Calculated properties

With r²SCAN0, we obtain for Ta<sub>4</sub>AlC<sub>3</sub> MAX phase a formation energy of -0.7 eV per atom.
With PET-OMATPES (a learned potential that was trained on r²SCAN), at its own relaxed structure and not DFT's, we obtain for m-lithium zirconate a formation energy of -3.0 eV per atom. Experimentally, it has a formation enthalpy of -1760.2 kJ/mol, or -3.0405 eV/atom (298.15 K).